First-principles data

Within PBE+U, rhombohedral NO7V3 (space group No. 160) is found to have a ΔEf of -1.84 eV per atom. Ag3Sb (space group Pmm2) (+0.8% uniaxial strain along [100]) was studied in PBEsol, where its N(E) within ~0.2 eV of EF equals 0.275 states/eV per atom, its avg. Fermi velocity vF equals 9.261 10⁵ m/s, its energy relative to the unstrained structure equals 0.278 meV per atom and its axial stress under uniaxial loading (tensile positive) equals 0.514 GPa. hexagonal AlC3W4 (space group No. 194) was studied in PBE, where its ΔEf equals 0.14 eV per atom. Within HSE06, a freestanding sheet of Bi2MnSe4 is found to have a highest spin magnetic moment among all atomic sites of 4.474 μ_B.